| Compound | Symmetry | System | Theory | Remark | Specific surface energy [J m⁻²] |
|---|---|---|---|---|---|
| GdPd2Si | Pnma | (100) surface, 11.0 Å film | hybrid DFT (HSE06) | doubtful: it includes the strain energy of another functional's geometry | 1.63 |
| SrCaAu2Zn2(11-20) slab | P-3m1 | 4.5 Å thick film | r2SCAN+SOC | doubtful: it includes the strain energy of another functional's geometry | 0.83 |
| ZrPdNiSn | F-43m | (110) surface, 6.8 Å film | DFT (LDA) | doubtful: it includes the strain energy of another functional's geometry | 1.67 |
| Tl5BiTe4(110) slab | C2/m | 8.8 Å thick film | hybrid DFT (HSE06) | - | 0.18 |
| ZrTaC2(100) slab | P4/nmm | 4.8 Å thick film | r2SCAN+SOC | doubtful: it includes the strain energy of another functional's geometry | 3.51 |
| Y5PtZn4(101) slab | P4/mmm | 10.4 Å thick film | PET-OMAD-S (machine-learned potential) | - | 1.23 |
| Fe8Ni(110) slab | I4/mmm | 11.9 Å thick film | DFT (PBEsol) | - | 2.89 |
| antifluorite Mg2Ge(110) slab | Fm-3m | 11.2 Å thick film | HISS | doubtful: it includes the strain energy of another functional's geometry | 0.88 |
| Ti2IrSi2(010) slab | C2/m | 7.7 Å thick film | DFT (PBEsol) | - | 2.50 |
| Lu2O3(0001) slab | R-3c | 9.8 Å thick film | DFT (PBEsol) | - | 1.68 |
| Li2RaSnSe4(100) slab | I-42m | 10.7 Å thick film | PET-MAD-S 1.6 (machine-learned potential) | - | 0.41 |
| Sc3Ir2Zn(101) slab | P4/mmm | 6.1 Å thick film | r2SCAN+D3(BJ)-ATM | - | 2.28 |
| CsPdCl3(010) slab | Ibam | 13.6 Å thick film | DFT (r2SCAN) | - | 0.18 |
| Co3Ni2Ag | P-6m2 | (11-20) surface, 7.6 Å film | EAM (force field) | - | 1.65 |
| IrRh(001) slab | Pmmn | 10.8 Å thick film | MS0 | doubtful: it includes the strain energy of another functional's geometry | 2.72 |
| Be2HgZnS4 | Cm | (010) surface, 9.2 Å film | DFT (PBEsol) | - | 0.32 |
| Be2Zn3SSe4(010) slab | Cm | 3.8 Å thick film | HISS | doubtful: it includes the strain energy of another functional's geometry | 0.31 |
| Ti2NiAl(100) slab | I4/mmm | 10.3 Å thick film | DFT (r2SCAN) | - | 1.92 |
| VW(100) slab | P4/nmm | 9.2 Å thick film | rev-vdW-DF2 | doubtful: it includes the strain energy of another functional's geometry | 3.75 |
| Y2IrSi2(100) slab | P4/mbm | 12.9 Å thick film | SCAN+rVV10 | doubtful: it includes the strain energy of another functional's geometry | 1.77 |
| CaRuSn(100) slab | P4/nmm | 9.0 Å thick film | DFT (LDA) | doubtful: it includes the strain energy of another functional's geometry | 1.37 |
| Ir2Co(100) slab | C2/m | 9.3 Å thick film | optPBE-vdW | doubtful: it includes the strain energy of another functional's geometry | 2.87 |
| Nb6Mo5Pt(001) slab | Immm | 6.8 Å thick film | DFT (r2SCAN) | - | 3.08 |
| Sc4Pt2CuZn(11-20) slab | R-3m | 4.6 Å thick film | DFT (PBEsol) | - | 1.32 |